Calculated properties

At the DD-r2SCAN level, interstitial N in β-silicon nitride in P63/m, no. 176 (spin state with total moment 0 μB for defect charge +1 and 1 μB for defect charge 0) (remark: such values missed their lab check) shows an emission width at 0 K (electron capture at charge +1) of 0.77 eV.

At the r2SCAN level, a Zr–vacancy defect pair (Zr_Hf–V_O) in monoclinic hafnium oxide (O sublattice position coordinated by 4 Hf atoms, mean separation 2.20 Å, total spin magnetization 0 μB (charge state 0), 1 μB (charge state -1)) (remark: the host also self-traps holes; such values missed their lab check) shows an emission width at 0 K (hole capture at charge -1) of 0.47 eV.